Computed values

* CdGaSbTe in Pmn2$_{1}$: r²SCAN+rVV10 volumetric mass density 5.72 g/cm3, energy relative to the most stable decomposition products 30 meV atom⁻¹, E$_{coh}$ per atom 2.75 eV atom⁻¹
* Ti$_{4}$GaAlN$_{2}$ in P-6m2: HSE06 volumetric mass density 5.12 g/cm3, energy relative to the most stable decomposition products 0 meV atom⁻¹
* YF$_{3}$ in Immm: r2SCAN volumetric mass density 4.06 g/cm3, E$_{coh}$ per atom 6.05 eV atom⁻¹ [lab value: YF3 (Pnma): cohesive energy 6.14 eV per atom (heats of formation); YF3 (orthorhombic YF3 type, Pnma): density 5.069 g/cm³ (X-ray density, X-ray diffraction)]
* CrSnS3 in R-3: r²SCAN+rVV10 volumetric mass density 4.24 g/cm3, energy relative to the most stable decomposition products 65 meV atom⁻¹, E$_{coh}$ per atom 4.01 eV atom⁻¹
* LaAsO$_{4}$ in I4$_{1}$/a: r²SCAN+rVV10 volumetric mass density 5.83 g/cm3, E$_{coh}$ per atom 5.74 eV atom⁻¹
* Bi2Si2O7 in C2/m: r2SCAN volumetric mass density 6.36 g/cm3, energy relative to the most stable decomposition products 52 meV atom⁻¹, E$_{coh}$ per atom 5.29 eV atom⁻¹
* Ba$_{3}$Zn$_{2}$Al in C2/c: r2SCAN volumetric mass density 4.45 g/cm3, energy relative to the most stable decomposition products 14 meV atom⁻¹, E$_{coh}$ per atom 2.31 eV atom⁻¹, density of states at the Fermi energy 0.69 per eV per atom
* SrMg3O4 in Pm-3m: r2SCAN volumetric mass density 3.91 g/cm3, energy relative to the most stable decomposition products 383 meV atom⁻¹, E$_{coh}$ per atom 4.88 eV atom⁻¹
* BaAg2Ge2 in I4/mmm: LDA volumetric mass density 7.74 g/cm3, energy relative to the most stable decomposition products -19 meV atom⁻¹, density of states at the Fermi energy 0.34 per eV per atom
* Ba$_{2}$CdSe$_{3}$ in Pnma: r²SCAN+rVV10 volumetric mass density 5.55 g/cm3, energy relative to the most stable decomposition products -29 meV atom⁻¹, E$_{coh}$ per atom 4.17 eV atom⁻¹
* Sr$_{4}$SnAs$_{4}$ in P-43n: r²SCAN+rVV10 volumetric mass density 4.64 g/cm3, energy relative to the most stable decomposition products 13 meV atom⁻¹, E$_{coh}$ per atom 3.79 eV atom⁻¹
* BaGe$_{3}$O$_{4}$ in P-62c: r2SCAN volumetric mass density 5.12 g/cm3, energy relative to the most stable decomposition products 110 meV atom⁻¹, E$_{coh}$ per atom 4.93 eV atom⁻¹
* UMoO5 in Pcca: r²SCAN+U volumetric mass density 7.02 g/cm3, energy relative to the most stable decomposition products -17 meV atom⁻¹
* La$_{2}$Sc$_{2}$Ge$_{2}$O in I4/mmm: r²SCAN+rVV10 volumetric mass density 5.80 g/cm3, energy relative to the most stable decomposition products -80 meV atom⁻¹, E$_{coh}$ per atom 5.68 eV atom⁻¹, density of states at the Fermi energy 0.41 per eV per atom
* HgBiAs in Pmn2$_{1}$: r²SCAN+rVV10 volumetric mass density 9.92 g/cm3, energy relative to the most stable decomposition products 26 meV atom⁻¹, E$_{coh}$ per atom 2.12 eV atom⁻¹, density of states at the Fermi energy 0.10 per eV per atom
* NiVO$_{4}$ in C2/m: r2SCAN volumetric mass density 4.39 g/cm3, energy relative to the most stable decomposition products 60 meV atom⁻¹, E$_{coh}$ per atom 5.30 eV atom⁻¹